## δ-titanium hydride (space group No. 225)
AM05 results
D(E) averaged from about 0.2 eV below to about 0.2 eV above E_F: 0.566 states/eV per atom
average Fermi velocity: 1.945 10⁵ m/s
direction-averaged Drude plasma frequency: 2.935 eV
(ρλ)_avg over directions: 10.79 10⁻¹⁶ Ω m²

## LaRh2Si2 (space group No. 139)
r2SCAN results
D(E) averaged from about 0.2 eV below to about 0.2 eV above E_F: 0.476 states/eV per atom
direction-averaged Drude plasma frequency: 4.099 eV
unscreened plasma energy in the basal plane: 3.449 eV
Drude plasma frequency for light polarized along c: 5.159 eV
(ρλ)_avg over directions: 15.51 10⁻¹⁶ Ω m²
basal-plane ρλ: 19.51 10⁻¹⁶ Ω m²